First-principles data

crystal; symmetry; theory; permittivity at 633 nm (ε1); permittivity at 633 nm (ε2)
intermetallic BaZn4Ga2; Cmmm; DFT-r2SCAN; -1.7; 33
yttrium indium telluride Y4InTe2; Cmcm; r2SCAN+rVV10; 0.75; 11
AlMn4SiC2; P-6m2; DFT-r2SCAN; 8.6; 26
scandium osmium carbide Sc3OsC4; Immm; DFT-r2SCAN; 6.4; 20
intermetallic Pd6PtAu5; Immm; DFT-r2SCAN; -10; 17
AgZn2Al; Pmmm; DFT-r2SCAN; -27; 25
Sc2MgIn2; P4/mbm; DFT-r2SCAN; -5.4; 11
intermetallic Ca2Pt2Zn; C2/c; DFT-r2SCAN; -0.05; 13
intermetallic Sr2Mg3AgSn4; P-4m2; DFT-r2SCAN; 6.7; 16
thorium rhodium boride Th2RhB10; Pbam; DFT-r2SCAN; 0.73; 12
Sc2SeS; R3m; DFT-r2SCAN; -5.5; 8.7
zirconium boride ZrB; Pnma; DFT-r2SCAN; 6.1; 15
intermetallic Ba2Pd4AuBi3; P-4m2; r2SCAN+rVV10; -2.3; 12
barium palladium platinum arsenide Ba2PdPt4As3; P-4m2; DFT-r2SCAN; 1.3; 11
scandium platinum arsenide ScPtAs; P-62m; DFT-r2SCAN; 11; 19
strontium aluminum silicide Sr3Al2Si2; Immm; DFT-r2SCAN; 11; 12
chromium ruthenium nitride Cr2RuN; R3m; DFT-r2SCAN; 1.5; 39
lanthanum platinum germanide La3Pt2Ge4; C2/m; DFT-r2SCAN; 0.96; 17
intermetallic GdPt3; Pm-3m; DFT-r2SCAN; 20; 16
intermetallic Zr2Zn2Ga; Cmmm; DFT-r2SCAN; 2.9; 19
YMg2SnN; P4/mmm; DFT-r2SCAN; 14; 14
bismuth scandium oxide BiSc2O2; I4/mmm; DFT-r2SCAN; 5.6; 3.5
CuY4C2S; P-6m2; DFT-r2SCAN; 13; 13
intermetallic NbPdPt2; Pmmn; DFT-r2SCAN; 12; 31